Simulation summary

compound; system; method; remark; result
NH2/NH-terminated amorphous Si3N4 (4.3 NH2/nm², 4.3 NH/nm²); "reaction BuNH2 → C4H11N* (in which the surface's N-Si bond parts; BuNH2 = butylamine), 10 Pa gas pressure, 1.16 nm² cell"; transition-state theory on ωB97M-V//r2SCAN+rVV10; "r2SCAN+rVV10 missed its lab check on sticking probabilities; its edge-sharing tetrahedra may be unusually reactive; one patch of a glass that a learned potential made; other bonds change too; the product can fall back, so it assumes a further step that takes 1 s; the slab has a lower form"; "log10 of the site-normalized net reaction rate in s⁻¹ at 150 °C, with competing channels neglected -3.5; log10 of the site-normalized net reaction rate in s⁻¹ at 250 °C, with competing channels neglected -3.1; log10 of the site-normalized net reaction rate in s⁻¹ at 350 °C, with competing channels neglected -4.1; log10 of the site-normalized net reaction rate in s⁻¹ at 450 °C, with competing channels neglected -5.5"
amorphous HfO2 with 6.7 OH per nm²; "reaction O-H* + HfCp(NMe2)3 → O-Hf(C5H5)(NMe2)2* + HNMe2 (HfCp(NMe2)3 = (cyclopentadienyl)tris(dimethylamido)hafnium) at a full inhibitor layer of benzenethiol (bound by PhSH + OH* → C6H5S* + H2O; 4.2 per nm²), less one molecule per cell,, 1.19 nm² cell, gas at 10 Pa"; transition-state theory on rev-vdW-DF2//r2SCAN+rVV10; "not checked against measurements; a surface atom is drawn up, over an unknown barrier; from a constrained structure, not a true saddle; one patch of a glass that a learned potential made; the true top may be higher; with estimated vibrations"; "log10 of the site-normalized net reaction rate in s⁻¹ at 150 °C, with competing channels neglected -10.7; log10 of the site-normalized net reaction rate in s⁻¹ at 250 °C, with competing channels neglected -10.0; log10 of the site-normalized net reaction rate in s⁻¹ at 350 °C, with competing channels neglected -9.5"